Simulation summary

With PET-OMat-S (machine-learned potential), we obtain for AgAuMg$_{6}$ [I4/mmm, #139] a polycrystalline shear modulus in the Voigt-Reuss-Hill approximation of 20.07 GPa, a VRH-averaged elastic modulus E of 52.56 GPa, an elastic modulus C$_{11}$ of 100.1 GPa, an elastic modulus C$_{12}$ of 13.35 GPa, an elastic modulus C$_{13}$ of 43.51 GPa and an elastic modulus C$_{33}$ of 42.64 GPa.
Calculations on RbSbTe$_{2}$ [R$\bar{3}$m, #166] with DFT-PBEsol yield a polycrystalline shear modulus in the Voigt-Reuss-Hill approximation of 15.84 GPa, a VRH-averaged elastic modulus E of 40.07 GPa, an elastic modulus C$_{11}$ of 51.29 GPa, an elastic modulus C$_{12}$ of 13.37 GPa and an elastic modulus C$_{13}$ of 19.64 GPa.
With PET-OMAD-S (machine-learned potential), we obtain for AlPtMo$_{6}$ [Pm$\bar{3}$, #200] a polycrystalline shear modulus in the Voigt-Reuss-Hill approximation of 128.5 GPa, a VRH-averaged elastic modulus E of 328.6 GPa, an elastic modulus C$_{11}$ of 475.1 GPa, an elastic modulus C$_{12}$ of 134.5 GPa, an elastic modulus C$_{44}$ of 106.2 GPa and a polycrystalline Poisson's ratio ν (Hill average) of 0.279.
With PET-OMAD-S (machine-learned potential), we obtain for CdHgZnSe3 [Cm] a polycrystalline shear modulus in the Voigt-Reuss-Hill approximation of 17.68 GPa, a VRH-averaged elastic modulus E of 47.77 GPa, a maximum phonon frequency at Γ (simulation cell) of 215.2 1/cm, a formation energy referenced to the P3m1 phases of Hg$_{2}$ZnSe$_{3}$ and Cd$_{2}$ZnSe$_{3}$ of 1.874 meV/atom, a polycrystalline Poisson's ratio ν (Hill average) of 0.351 and a speed of sound (longitudinal, polycrystalline) of 3.451 km/s.
Calculations on ordered Sc$_{0.5}$Al$_{0.5}$N [C2/m, #12] with DFT (r2SCAN) yield a polycrystalline shear modulus in the Voigt-Reuss-Hill approximation of 87.33 GPa, a VRH-averaged elastic modulus E of 226.5 GPa, a polycrystalline Poisson's ratio ν (Hill average) of 0.297, a speed of sound (longitudinal, polycrystalline) of 9.180 km/s and a transverse sound velocity v$_{t}$ of the polycrystalline aggregate of 4.936 km/s.
Calculations on Rh$_{2}$ZrSr [P4/mmm, #123] with PET-OMat-S (machine-learned potential) yield a polycrystalline shear modulus in the Voigt-Reuss-Hill approximation of 37.32 GPa, a VRH-averaged elastic modulus E of 98.80 GPa, an elastic modulus C$_{11}$ of 165.8 GPa, an elastic modulus C$_{12}$ of 65.05 GPa, an elastic modulus C$_{13}$ of 55.69 GPa and an elastic modulus C$_{33}$ of 157.5 GPa.
Calculations on GaAl2As2Sb [P3m1] with DFT-PBEsol yield a polycrystalline shear modulus in the Voigt-Reuss-Hill approximation of 34.87 GPa, a VRH-averaged elastic modulus E of 88.22 GPa, an elastic modulus C$_{11}$ of 113.4 GPa, an elastic modulus C$_{12}$ of 39.04 GPa, an elastic modulus C$_{13}$ of 32.95 GPa and an elastic modulus C$_{33}$ of 126.2 GPa.
With GFN1-xTB (tight binding), we obtain for Nb7Pt [P4/mmm] a polycrystalline shear modulus in the Voigt-Reuss-Hill approximation of 41.81 GPa, a VRH-averaged elastic modulus E of 111.2 GPa, an elastic modulus C$_{11}$ of 146.9 GPa, an elastic modulus C$_{12}$ of 86.14 GPa, an elastic modulus C$_{13}$ of 91.59 GPa and an elastic modulus C$_{33}$ of 147.8 GPa.
With DFT (r2SCAN), we obtain for chalcopyrite GaCuSe$_{2}$ a polycrystalline shear modulus in the Voigt-Reuss-Hill approximation of 32.39 GPa, a VRH-averaged elastic modulus E of 84.14 GPa, an elastic modulus C$_{11}$ of 96.59 GPa, an elastic modulus C$_{12}$ of 55.30 GPa, an elastic modulus C$_{13}$ of 56.44 GPa and an elastic modulus C$_{33}$ of 97.96 GPa.
With DFT-PBEsol, we obtain for LiGeNO [R3m, #160] a polycrystalline shear modulus in the Voigt-Reuss-Hill approximation of 60.96 GPa, a VRH-averaged elastic modulus E of 153.3 GPa, an elastic modulus C$_{11}$ of 282.4 GPa, an elastic modulus C$_{12}$ of 84.16 GPa and an elastic modulus C$_{13}$ of 31.75 GPa.
With PET-OMat-S (machine-learned potential), we obtain for BaKSb [F$\bar{4}$3m, #216] a polycrystalline shear modulus in the Voigt-Reuss-Hill approximation of 7.44 GPa, a VRH-averaged elastic modulus E of 20.00 GPa, an elastic modulus C$_{11}$ of 34.19 GPa, an elastic modulus C$_{12}$ of 14.90 GPa, an elastic modulus C$_{44}$ of 6.25 GPa and a polycrystalline Poisson's ratio ν (Hill average) of 0.344.
With MACE-MPA-0 (machine-learned potential), we obtain for Sc2RhZn [P4/mmm] a polycrystalline shear modulus in the Voigt-Reuss-Hill approximation of 43.26 GPa, a VRH-averaged elastic modulus E of 111.0 GPa, an elastic modulus C$_{11}$ of 127.1 GPa, an elastic modulus C$_{12}$ of 67.79 GPa, an elastic modulus C$_{13}$ of 59.87 GPa and an elastic modulus C$_{33}$ of 139.3 GPa.
Calculations on Ga$_{2}$Li$_{2}$Se$_{3}$Te [C2, #5] with PET-MAD-S 1.6+D3(BJ) (machine-learned potential) yield a polycrystalline shear modulus in the Voigt-Reuss-Hill approximation of 18.10 GPa, a VRH-averaged elastic modulus E of 46.68 GPa, a polycrystalline Poisson's ratio ν (Hill average) of 0.290, a speed of sound (longitudinal, polycrystalline) of 3.719 km/s, a transverse sound velocity v$_{t}$ of the polycrystalline aggregate of 2.024 km/s and a Debye temperature (elastic) of 232.0 K.
Calculations on InNi$_{2}$Pd [P4/mmm, #123] with MACE-MPA-0 (machine-learned potential) yield a polycrystalline shear modulus in the Voigt-Reuss-Hill approximation of 58.25 GPa, a VRH-averaged elastic modulus E of 153.4 GPa, an elastic modulus C$_{11}$ of 190.5 GPa, an elastic modulus C$_{12}$ of 118.3 GPa, an elastic modulus C$_{13}$ of 114.9 GPa and an elastic modulus C$_{33}$ of 177.8 GPa.
Calculations on HgTeSeS [C2/m, #12] with rVV10 yield a polycrystalline shear modulus in the Voigt-Reuss-Hill approximation of 15.82 GPa, a VRH-averaged elastic modulus E of 40.93 GPa, a maximum phonon frequency at Γ (simulation cell) of 298.0 1/cm and a polycrystalline Poisson's ratio ν (Hill average) of 0.294.
With hybrid DFT (HSE06), we obtain for Th$_{2}$HgMgN$_{4}$ [Pmm2, #25] a polycrystalline shear modulus in the Voigt-Reuss-Hill approximation of 51.76 GPa, a VRH-averaged elastic modulus E of 132.4 GPa, a polycrystalline Poisson's ratio ν (Hill average) of 0.279, a speed of sound (longitudinal, polycrystalline) of 4.218 km/s, a transverse sound velocity v$_{t}$ of the polycrystalline aggregate of 2.335 km/s and a Debye temperature (elastic) of 305.5 K.
Calculations on ZnLa$_{2}$Si [Pmc2$_{1}$, #26] with MACE-MPA-0 (machine-learned potential) yield a polycrystalline shear modulus in the Voigt-Reuss-Hill approximation of 24.21 GPa, a VRH-averaged elastic modulus E of 61.77 GPa, a polycrystalline Poisson's ratio ν (Hill average) of 0.276, a speed of sound (longitudinal, polycrystalline) of 3.674 km/s, a transverse sound velocity v$_{t}$ of the polycrystalline aggregate of 2.044 km/s and a Debye temperature (elastic) of 227.0 K.
Calculations on In$_{2}$Cd$_{3}$Zn$_{2}$S$_{8}$ [F222, #22] with PET-OMAD-S (machine-learned potential) yield a polycrystalline shear modulus in the Voigt-Reuss-Hill approximation of 20.02 GPa, a VRH-averaged elastic modulus E of 52.89 GPa, a maximum phonon frequency at Γ (simulation cell) of 320.0 1/cm, a formation energy referenced to the I$\bar{4}$m2 phases of Zn$_{5}$In$_{2}$S$_{8}$ and Cd$_{5}$In$_{2}$S$_{8}$ of 6.281 meV/atom, a polycrystalline Poisson's ratio ν (Hill average) of 0.321 and a speed of sound (longitudinal, polycrystalline) of 4.106 km/s.
Calculations on CaAl2Se4 [I-4] with SOGGA (remark: doubtful: it relaxed to a cell whose proportions differ from the given one's by over 8%) yield a polycrystalline shear modulus in the Voigt-Reuss-Hill approximation of 17.19 GPa, a VRH-averaged elastic modulus E of 43.59 GPa, an elastic modulus C$_{11}$ of 77.81 GPa, an elastic modulus C$_{12}$ of 16.75 GPa and an elastic modulus C$_{13}$ of 21.23 GPa.
With MACE-MPA-0 (machine-learned potential), we obtain for Zn$_{2}$AgMg [Cmmm, #65] a polycrystalline shear modulus in the Voigt-Reuss-Hill approximation of 20.37 GPa, a VRH-averaged elastic modulus E of 54.50 GPa, a polycrystalline Poisson's ratio ν (Hill average) of 0.338, a speed of sound (longitudinal, polycrystalline) of 3.593 km/s, a transverse sound velocity v$_{t}$ of the polycrystalline aggregate of 1.779 km/s and a Debye temperature (elastic) of 231.4 K.
Calculations on NbHfGe$_{2}$ [R$\bar{3}$m, #166] with PET-MAD-S 1.6 (machine-learned potential) yield a polycrystalline shear modulus in the Voigt-Reuss-Hill approximation of 54.64 GPa, a VRH-averaged elastic modulus E of 145.0 GPa, an elastic modulus C$_{11}$ of 211.8 GPa, an elastic modulus C$_{12}$ of 76.78 GPa, an elastic modulus C$_{13}$ of 126.2 GPa and an elastic modulus C$_{33}$ of 170.8 GPa.
With PET-MAD-S 1.6 (machine-learned potential), we obtain for MoNb$_{5}$ [P4/mmm, #123] a polycrystalline shear modulus in the Voigt-Reuss-Hill approximation of 24.35 GPa, a VRH-averaged elastic modulus E of 68.40 GPa, an elastic modulus C$_{11}$ of 189.7 GPa, an elastic modulus C$_{12}$ of 85.19 GPa, an elastic modulus C$_{13}$ of 88.28 GPa and an elastic modulus C$_{33}$ of 173.8 GPa.
Calculations on SnZn$_{8}$Ge$_{3}$O$_{16}$ [Cm, #8] with rigid-ion Morse (force field) (remark: doubtful: the cell isn't fully relaxed) yield a polycrystalline shear modulus in the Voigt-Reuss-Hill approximation of 71.30 GPa, a VRH-averaged elastic modulus E of 184.9 GPa, a maximum phonon frequency at Γ (simulation cell) of 885.4 1/cm, a polycrystalline Poisson's ratio ν (Hill average) of 0.297, a speed of sound (longitudinal, polycrystalline) of 6.262 km/s and a transverse sound velocity v$_{t}$ of the polycrystalline aggregate of 3.365 km/s.
With PET-OMat-S (machine-learned potential), we obtain for Zn$_{3}$RuCu$_{2}$Ti$_{6}$ [Cmmm, #65] a polycrystalline shear modulus in the Voigt-Reuss-Hill approximation of 44.03 GPa, a VRH-averaged elastic modulus E of 118.3 GPa, a maximum phonon frequency at Γ (simulation cell) of 268.4 1/cm, a formation energy referenced to the P4/mmm phases of Ti$_{2}$RuZn and Ti$_{2}$CuZn of -7.341 meV/atom, a polycrystalline Poisson's ratio ν (Hill average) of 0.344 and a speed of sound (longitudinal, polycrystalline) of 5.322 km/s.
Calculations on ScPdSn [F-43m] with MACE-MPA-0 (machine-learned potential) yield a polycrystalline shear modulus in the Voigt-Reuss-Hill approximation of 27.70 GPa, a VRH-averaged elastic modulus E of 74.22 GPa, an elastic modulus C$_{11}$ of 105.5 GPa, an elastic modulus C$_{12}$ of 63.14 GPa, an elastic modulus C$_{44}$ of 33.17 GPa and a polycrystalline Poisson's ratio ν (Hill average) of 0.340.
With PET-OMAD-S (machine-learned potential), we obtain for Rh$_{4}$TiZn$_{3}$ [P4/mmm, #123] a polycrystalline shear modulus in the Voigt-Reuss-Hill approximation of 78.84 GPa, a VRH-averaged elastic modulus E of 208.1 GPa, an elastic modulus C$_{11}$ of 317.6 GPa, an elastic modulus C$_{12}$ of 103.0 GPa, an elastic modulus C$_{13}$ of 158.9 GPa and an elastic modulus C$_{33}$ of 256.6 GPa.
Calculations on LiZrIrPb [F-43m] with PET-OMat-S (machine-learned potential) yield a polycrystalline shear modulus in the Voigt-Reuss-Hill approximation of 56.07 GPa, a VRH-averaged elastic modulus E of 146.2 GPa, an elastic modulus C$_{11}$ of 169.9 GPa, an elastic modulus C$_{12}$ of 101.3 GPa, an elastic modulus C$_{44}$ of 77.94 GPa and a polycrystalline Poisson's ratio ν (Hill average) of 0.304.
With PET-OMat-S (machine-learned potential), we obtain for AlB$_{7}$P$_{8}$ [P3m1, #156] a polycrystalline shear modulus in the Voigt-Reuss-Hill approximation of 118.4 GPa, a VRH-averaged elastic modulus E of 274.2 GPa, a maximum phonon frequency at Γ (simulation cell) of 755.9 1/cm, a formation energy referenced to the P63mc phases of BP and AlP of 139.9 meV/atom, a polycrystalline Poisson's ratio ν (Hill average) of 0.158 and a Vickers hardness (empirical model) of 17.88 GPa.
With PET-OMAD-S+D3(BJ) (machine-learned potential), we obtain for Mg$_{2}$CdSe$_{2}$Te [Cmc2$_{1}$, #36] a polycrystalline shear modulus in the Voigt-Reuss-Hill approximation of 12.35 GPa, a VRH-averaged elastic modulus E of 34.04 GPa, a polycrystalline Poisson's ratio ν (Hill average) of 0.378, a speed of sound (longitudinal, polycrystalline) of 3.760 km/s, a transverse sound velocity v$_{t}$ of the polycrystalline aggregate of 1.667 km/s and a Debye temperature (elastic) of 184.9 K.
With Stillinger-Weber (force field), we obtain for ZnCd$_{3}$TeS$_{3}$ [Pmm2, #25] a polycrystalline shear modulus in the Voigt-Reuss-Hill approximation of 35.47 GPa, a VRH-averaged elastic modulus E of 89.50 GPa, a maximum phonon frequency at Γ (simulation cell) of 413.3 1/cm, a formation energy referenced to the Pmm2 phases of Cd$_{3}$ZnS$_{4}$ and Cd$_{3}$ZnTe$_{4}$ of 17.55 meV/atom, a polycrystalline Poisson's ratio ν (Hill average) of 0.262 and a speed of sound (longitudinal, polycrystalline) of 4.657 km/s.
Calculations on Hf$_{3}$ScO$_{2}$S$_{2}$ [P3m1, #156] with SevenNet-0 (machine-learned potential) (remark: doubtful: it relaxed to a cell whose proportions differ from the given one's by over 8%) yield a polycrystalline shear modulus in the Voigt-Reuss-Hill approximation of 51.71 GPa, a VRH-averaged elastic modulus E of 140.7 GPa, an elastic modulus C$_{11}$ of 233.8 GPa, an elastic modulus C$_{12}$ of 108.6 GPa, an elastic modulus C$_{13}$ of 151.1 GPa and an elastic modulus C$_{33}$ of 238.2 GPa.
Calculations on Al$_{2}$GaMn [I4/mmm, #139] with PET-OMat-S (machine-learned potential) yield a polycrystalline shear modulus in the Voigt-Reuss-Hill approximation of 68.95 GPa, a VRH-averaged elastic modulus E of 170.4 GPa, an elastic modulus C$_{11}$ of 206.7 GPa, an elastic modulus C$_{12}$ of 91.22 GPa, an elastic modulus C$_{13}$ of 36.93 GPa and an elastic modulus C$_{33}$ of 226.7 GPa.